First-principles data

1. Se4SnTe4W3 (Pmm2), in the unit cell of W3VSe4Te4: rVV10 average DOS within approximately ±0.4 eV of the Fermi level 0.422 states/eV per atom
2. BiGa2S4Sb (P2): DFT-HSE06 average DOS within approximately ±0.4 eV of the Fermi level 0.100 states/eV per atom, highest Gamma-point phonon wavenumber of the calculated cell 357.4 cm^-1
3. Ta8SiC3 (P-3m1): r2SCAN+SOC average DOS within approximately ±0.4 eV of the Fermi level 0.297 states/eV per atom, alloy formation enthalpy from the P-3m1 parent compounds Ta2C and Ta2Si 153.7 meV atom⁻¹
4. BNi2Rh3Ti3 (P-62m): vdW-DF2 average DOS within approximately ±0.4 eV of the Fermi level 0.641 states/eV per atom